excess Ni atom in non-crystalline Al2SiO5, net charge +3, mean of per-cell minimum-energy sites by DFT (r2SCAN) (remark: this method missed its lab check; a learned potential made the glass) → shortest Ni–X distance (X = any atom) 1.83 Å
bromellite (BeO), point defect K(Be), atoms exchanged with reservoirs of the pure elements by hybrid DFT (HSE06) (remark: not checked against measurements) → defect formation energy E^f for a mid-gap Fermi level 7.50 eV, stable charge state q at midgap E_F -1 e, defect formation energy at the valence band maximum (q = +1) 9.72 eV, defect formation energy at the valence band maximum (q = 0) 10.66 eV, defect formation energy at the valence band maximum (q = -1) 12.28 eV